DFT results

1. InMgNa2 (F-43m): r2SCAN total magnetic moment per atom 0.00 Bohr magnetons per atom
2. Cd3ZnS4 (P-43m): r2SCAN total magnetic moment per atom 0.00 Bohr magnetons per atom
3. FePtSbO6 (P-31c): r2SCAN+U total magnetic moment per atom 0.00 Bohr magnetons per atom
4. NaGeN (P63mc): r2SCAN+rVV10 total magnetic moment per atom 0.00 Bohr magnetons per atom
5. Al4Fe3Mn2 (P-3m1): r2SCAN total magnetic moment per atom 1.50 Bohr magnetons per atom
6. Ho5Pt2Te2 (Cmce): HSE06 (remark: 4f moments left out) total magnetic moment per atom 0.00 Bohr magnetons per atom
7. Zr3MgLa2Ba2O12 (P1): r2SCAN total magnetic moment per atom 0.00 Bohr magnetons per atom
8. La2CoGaO6 (R-3): r2SCAN+U total magnetic moment per atom 0.00 Bohr magnetons per atom
9. parkerite-type Bi2Rh3S2: r2SCAN total magnetic moment per atom 0.00 Bohr magnetons per atom
10. Al2W3C (P4132): r2SCAN total magnetic moment per atom 0.00 Bohr magnetons per atom
11. TlNaS3 (Cm): r2SCAN+rVV10 total magnetic moment per atom 0.00 Bohr magnetons per atom
12. Heusler CrRu2Ge: r2SCAN total magnetic moment per atom 0.00 Bohr magnetons per atom
13. InHg2AgS4 (I-42m): r2SCAN total magnetic moment per atom 0.00 Bohr magnetons per atom
14. AlFe4Ge (P3m1): r2SCAN total magnetic moment per atom 1.58 Bohr magnetons per atom
15. Ni2CuB (Pnma): r2SCAN total magnetic moment per atom 0.00 Bohr magnetons per atom
16. disulfur dinitride (S2N2) (P21/c): rev-vdW-DF2 total magnetic moment per atom 0.00 Bohr magnetons per atom
17. Y4As3 (R-3m): r2SCAN+rVV10 total magnetic moment per atom 0.00 Bohr magnetons per atom
18. Mg6AlO8 (Fm-3m): r2SCAN+rVV10 (remark: the magnetic order is undecided) total magnetic moment per atom 0.07 Bohr magnetons per atom
19. BeCdS2 (I-42d): r2SCAN+rVV10 total magnetic moment per atom 0.00 Bohr magnetons per atom
20. LiSm2OsO6 (P21/c): r2SCAN (remark: 4f moments left out) total magnetic moment per atom 0.00 Bohr magnetons per atom
21. Sc4NiPt2 (I4/mmm): PBEsol (remark: the magnetic order is undecided) total magnetic moment per atom 0.18 Bohr magnetons per atom
22. NbBa2O4 (I4/mmm): PBEsol total magnetic moment per atom 0.00 Bohr magnetons per atom
23. BiSnLa (Cmcm): r2SCAN+rVV10 total magnetic moment per atom 0.00 Bohr magnetons per atom
24. ScSbTe3 (Pnma): r2SCAN+rVV10 total magnetic moment per atom 0.00 Bohr magnetons per atom